First-principles data

At the rSCAN level, ordered Hg0.375Mg0.625S0.875Se0.125 (space group P3m1) (under biaxial strain of +2% in the (0001) plane) shows a computed E_gap of 0.9 eV.

According to DFT-PBEsol, Cd2SnSeTe2 (space group Immm) has a volume of 27 Å^3/atom.

At the DFT-PBEsol level, ordered Ta0.5Nb0.5Pt4 (space group Cmmm) shows a volume of 15 Å^3/atom.

According to MACE-MPA-0 (machine-learned potential), ZnGa2GeO6 (space group P-6m2) has a formation enthalpy of -1.6 eV/atom.

According to mBEEF, CoCu2Al4 (space group C2/m) (under biaxial strain of +3% in the (001) plane) has an average DOS within approximately ±0.2 eV of the Fermi level of 0.470 states/eV per atom.

According to rigid-ion Morse (force field), ordered BaZr0.75Ti0.25O3 (space group P4/mmm) (under 4 GPa) has a volume of 14 Å^3/atom.

At the hybrid DFT (HSE06) level, Cs2SrSnGeTe4 (space group Cm) shows a computed lowest direct band-gap energy E_dir of 1.366 eV.

At the optB88-vdW level, HfZrTiN3 (space group P2_1/m) shows an average DOS within approximately ±0.4 eV of the Fermi level of 0.356 states/eV per atom.

At the DFT (r2SCAN) level, Rb2Sn2AsBi (space group P3m1) shows a formation enthalpy of -0.4 eV/atom.

At the r2SCAN+rVV10 level, YCu3B2 (space group P6/mmm) shows an average DOS within approximately ±0.2 eV of the Fermi level of 0.464 states/eV per atom.

According to DFT (r2SCAN), Fe3Co6Ni2Pd4 (space group Cm) (Cm configuration, 33% heteroatomic pairs) (remark: doubtful: it includes the strain energy of another functional's geometry) has an energy relative to the Cm ordering with 67% unlike pairs of 11.50 meV/atom.

According to PET-OMat-S (machine-learned potential), WGeO4 (space group P4/mmm) (remark: without LO-TO splitting) has a highest optical phonon frequency at Γ of 583 1/cm.

According to B1WC, CuAlF6 (space group P-3) (remark: doubtful) has a largest atomic spin magnetic moment of 1.153 μ_B.

At the PET-OMAD-S (machine-learned potential) level, V2Ta3Nb2C7 (space group R3m) (+2.4% uniaxial strain along [0001]) shows a volume of 10 Å^3/atom.

At the PET-OMat-S (machine-learned potential) level, FeCo6Pt7 (space group C2/m) (+2% biaxial strain in the (001) plane) shows an energy relative to the unstrained structure of 9.543 meV/atom and an average in-plane normal stress (+ tensile, − compressive) of 5.571 GPa.

At the PBEsol+DMFT level, YIG (Y3Fe5O12) (space group Ia-3d) shows a largest persistent d-electron local moment in the paramagnet of 4.722 μ_B and a maximum equal-time d-shell moment of 4.747 μ_B.